First-principles data

1. WMo [P4/mmm], (110) surface, 6.7 Å film: PBE workfunction 4.78 eV
2. Cu [Fm-3m], (001) surface, 5.4 Å film: r²SCAN workfunction 4.66 eV; vs lab value: work function = 4.59 eV (fcc, single crystal, (001) face)
3. monoclinic As$_4$HfMo [Cm, No. 8], (010) slab, 6.7 Å film: r²SCAN workfunction 4.54 eV
4. monoclinic Ni$_7$RuSi$_4$ [C2/m, No. 12], (100) slab, 10.1 Å film: PBEsol workfunction 4.45 eV
5. NbSSe, P substituting for Se in a sheet, 25% P: r²SCAN (remark: doubtful) workfunction 6.17 eV
6. hcp indium, (0001) slab, 15.8 Å film: r²SCAN workfunction 3.92 eV; vs lab value: In (tetragonal, I4/mmm): work function = 4.12 eV
7. FeMn, film, in (101) orientation,, about 8 Å thick ({111} on the underlying cubic axes), with Co for the outermost Mn: PBE (remark: doubtful: the cells may be in different spin or electronic states, so their differences needn't come from the stated change) workfunction 4.84 eV
8. cubic Ag$_2$AlMg [Fm$\bar{3}$m, No. 225], (110) slab, 9.2 Å film: PBE+D3(BJ) workfunction 4.30 eV